Computed values

MgHg₂SSe₂ [No. 156] / DFT (r2SCAN) (remark: doubtful) / formation energy: -0.52 eV/atom
URuB₄ [No. 65], +3% [001] uniaxial strain, lateral dimensions fixed / MS-B86bl / computed band gap: 0.00 eV
RbCrS2 [C2/c], on the lattice of RbCrSe2 / DFT (r2SCAN) / mean distance to the nearest neighbour: 2.606 Å / mean distance from the S site to its 2 nearest neighbours: 2.269 Å
Sr₃TiSnO₇ [No. 107] / MACE-MPA-0+D3(BJ) (machine-learned potential) / lowest optical phonon at the zone centre (negative if imaginary): -90.54 cm⁻¹
HfTaNbWSi₂ [No. 40] / SCAN+rVV10 (remark: doubtful: it includes the strain energy of another functional's geometry) / formation energy: -0.48 eV/atom
Hf₂WAl₂Ga [No. 12], sheared by +6.75% between the [001] and [010] axes / HISS+SOC / density of states within about 0.2 eV of the Fermi level: 0.429 states/eV per atom / energy relative to the unstrained cell: 26.00 meV/atom / shear stress: 7.141 GPa
LuHgPb [No. 194] / DFT (r2SCAN) / density of states within about 0.2 eV of the Fermi level: 0.299 states/eV per atom
NbS2 [P63/mmc], started as P63/mmc / DFT (r2SCAN) / computed band gap: 0.00 eV [expt.: NbS2 (2H, P63/mmc): band gap = 0 eV (a metal, no gap)]
YGaO₃ [No. 221] / DFT-PBEsol / computed smallest direct gap: 3.416 eV
BaLa₂Nb₂O₉ [No. 139], +1% [100] uniaxial strain, lateral dimensions fixed / DFT (r2SCAN) / hole mass (harmonic mean over directions): 1.841 m_e / energy relative to the unstrained cell: 1.181 meV/atom / uniaxial stress, positive in tension: 3.054 GPa
CdGe₂ZnO₄ [No. 44], with the lattice vectors of CdSn₂ZnO₄ / hybrid DFT (HSE06) / computed band gap: 1.84 eV
MnCu3Zn4 [P4/mmm] / r²SCAN+SOC / density of states within about 0.2 eV of the Fermi level: 0.367 states/eV per atom / largest spin moment on one atom: 3.391 μB / largest orbital moment on one atom, in size: 0.005 μB
C₄H₁₀N₄O₂ [No. 2], external pressure of 2 GPa / rVV10 (remark: doubtful: the cell may not be fully relaxed) / hole mass (harmonic mean over directions): 7.770 m_e
Lu₃PdNi₂ [No. 123], (100)-plane biaxial strain: +2%, cell clamped out of plane / DFT-PBEsol / density of states within about 0.2 eV of the Fermi level: 0.628 states/eV per atom / energy relative to the unstrained cell: 10.61 meV/atom / mean in-plane stress, positive in tension: 4.591 GPa
IrRhZnGa [F-43m] / DFT (LDA) (remark: without LO-TO splitting) / highest zone-center phonon: 238 cm-1
HfCu2Zn [P4/mmm] / SCAN (remark: doubtful: it includes the strain energy of another functional's geometry) / formation energy: -0.12 eV/atom